When MnSn4Ti (20-21) (P6222) is calculated with DFT-r2SCAN, the surface energy is 0.83 J m-2.
When trigonal lithium potassium sulfate is calculated with diffusion Monte Carlo on cohesion (with LDA's fixed nodes, against r2SCAN+rVV10), the DMC correction to E_coh is -0.05 eV/atom.
When breithauptite (NiSb) (P63/mmc) is calculated with OFR2, the net magnetization is 0.00 μB/atom.
We ran DFT-r2SCAN on Mn2Al5 (P63/mmc) and found that its bulk modulus B is 103 GPa.
When CaO6V4 (Cmcm) is calculated with DFT-HSE06, the E_form is -2.73 eV/atom.
When CoSeY2 (Cmcm) is calculated with DFT-r2SCAN, the E_AFM − E_FM at the same geometry is -53.5 meV per magnetic atom, the change in the magnetic energy difference (antiparallel minus parallel) per 1% volume increase is -1.31 meV per magnetic atom, the FM/AFM ratio of local magnetic moment magnitudes is 1.04 and the volume expansion with ferromagnetically aligned spins relative to antiferromagnetically aligned spins is -0.32 %.
We ran DFT-PBEsol on InTi2V (P4/mmm) and found that its net magnetization is 0.00 μB/atom.
When AgF2Li (R-3m) is calculated with DFT-r2SCAN, the relative energy of the chalcopyrite phase is 31 meV atom⁻¹.
We ran DFT-r2SCAN on MnRuGa2 (P4/mmm) and found that its net magnetization is 0.00 μB/atom.
When Al3MnPd4 (R-3m) is calculated with DFT-r2SCAN, the bulk modulus B is 161 GPa.
We ran the RPA on formation and cohesion (on r2SCAN's orbitals) on O8SnTi3 (P2) (remark: from hcp Ti and white Sn) and found that its RPA formation energy is -2.87 eV/atom.
We ran DFT-r2SCAN on Zr2Ni3 (Cmcm) and found that its bulk modulus B is 142 GPa.
We ran DFT-r2SCAN on AuCaSb (10-11) (P63mc) and found that its surface energy is 0.64 J m-2.
When A15 GeMo3 (210) (Pm-3n) is calculated with DFT-r2SCAN, the surface energy is 2.66 J m-2.
We ran r2SCAN+rVV10 on Au3PTe4 (Pmn21) and found that its E_form is 0.11 eV/atom.
When potassium hexachlorotungstate(IV) (I4/mmm) is calculated with DFT-r2SCAN, the mean atomic volume is 26.9 Å³ per atom.